First-principles data

* sapphire (Al₂O₃), nearest-neighbor C_Al–Y_Al pair, charge -1, C1 symmetry, atom: the defect's C, with 3 O and 1 Al as neighbours: r2SCAN (remark: the structure may be metastable in r2SCAN) on-site force constant along the stiffest axis (all other atoms fixed) 36.0 eV/Å², intermediate principal value of the onsite force-constant tensor Φii (all other atoms clamped) 26.3 eV/Å², on-site force constant along the softest direction (all other atoms fixed) 22.0 eV/Å²
* ordered Hf₀.₅Zr₀.₅O₂ (space group Pc, monoclinic), nearest-neighbor C_O–Y_Zr pair, polar orthorhombic phase, Hf and Zr in alternate (001) planes, charge +2, at a 4-fold site of O, C1 symmetry, atom: the defect's C, with 2 O, 1 Hf and 2 Zr as neighbours: r2SCAN on-site force constant along the stiffest axis (all other atoms fixed) 33.1 eV/Å², intermediate principal value of the onsite force-constant tensor Φii (all other atoms clamped) 29.9 eV/Å², on-site force constant along the softest direction (all other atoms fixed) 10.8 eV/Å²
* C (space group Fd-3m), Al on C's site next to O on C's site, charge 0, Cs symmetry, atom: the defect's O, with 2 C and 1 Al as neighbours: r2SCAN on-site force constant along the stiffest axis (all other atoms fixed) 47.1 eV/Å², intermediate principal value of the onsite force-constant tensor Φii (all other atoms clamped) 29.7 eV/Å², on-site force constant along the softest direction (all other atoms fixed) 19.9 eV/Å²
* AlN, nearest-neighbor B_Al–Hf_Al pair, charge +1, C1 symmetry, atom: the defect's B, with 4 N as neighbours: r2SCAN on-site force constant along the stiffest axis (all other atoms fixed) 17.1 eV/Å², intermediate principal value of the onsite force-constant tensor Φii (all other atoms clamped) 15.3 eV/Å², on-site force constant along the softest direction (all other atoms fixed) 13.5 eV/Å²
* Si, nearest-neighbor Sn_Si–Liᵢ pair, charge +1, C2v symmetry, atom: the defect's Li, with 9 Si and 1 Sn as neighbours: r2SCAN on-site force constant along the stiffest axis (all other atoms fixed) 4.29 eV/Å², intermediate principal value of the onsite force-constant tensor Φii (all other atoms clamped) 3.89 eV/Å², on-site force constant along the softest direction (all other atoms fixed) 3.68 eV/Å²
* cubic Y2O3 (space group Ia-3), N on O's site next to a vacancy of Y, charge +1, C1 symmetry, atom: the defect's N, with 2 O and 2 Y as neighbours: r2SCAN (remark: the defect has a further local mode, which wasn't calculated) on-site force constant along the stiffest axis (all other atoms fixed) 35.7 eV/Å², intermediate principal value of the onsite force-constant tensor Φii (all other atoms clamped) 23.2 eV/Å², on-site force constant along the softest direction (all other atoms fixed) 2.18 eV/Å²